Calculated properties

Task: estimate the HSE06 hybrid DFT result for MoAlB4 (Immm).
Answer: volume per atom 8.5 Å3/atom

Q: What does rMS-RPBEl give for Mg1 Se2 Te1 Zn2 (P3m1)?
A: The volume per atom is 26.7 Å3/atom.